Crystal & Space group & Functional & Volume per atom [Å³ per atom] \\
\hline
Li5Ti3Ge2O5(BO3)5 & P2_1/m & DFT-r2SCAN & 9.4 \\
CsSb3Te2 & Cm & r2SCAN+rVV10 & 36.5 \\
Li2ZnGe3 & Pmn2_1 & DFT-r2SCAN & 16.9 \\
Sr2Hg2PbBi & P3m1 & DFT-HSE06 & 32.5 \\
BiSbI2 & C2/m & r2SCAN+rVV10 & 39.9 \\
ordered In0.75Al0.25Se & R3m & r2SCAN+rVV10 & 28.3 \\
TlBiSe2 & Amm2 & DFT-PBE & 33.2 \\
Na2Li4Au3In3 & I-4m2 & DFT-r2SCAN & 18.5 \\